Simulation summary

formula & space group & theory & result \\
\hline
Y$_3$Sb$_2$Se & Immm & r²SCAN+rVV10 & modulus of rigidity 44.5 GPa; Young modulus 110 GPa; Poisson's ratio 0.24; calculated density 5.91 g cm⁻³; B 71.0 GPa; universal anisotropic index 1.1 \\
BaGaAl & Cm & DFT-r2SCAN & optical absorption per unit volume of a small spherical particle in water between 400 and 700 nm 13 μm²/μm³; optical absorption per unit volume of a small spherical particle in water between 700 and 1350 nm 5.6 μm²/μm³ \\
ThSnCl$_6$ & P$\bar{3}$1c & r²SCAN+rVV10 & average Bader volume of Th 20.2 Å³; average Bader volume of Sn 21.9 Å³; average Bader volume of Cl 33.2 Å³ \\
PbWO$_4$I & C2/m & r²SCAN+rVV10 & average electron effective mass 1.40 m_0 \\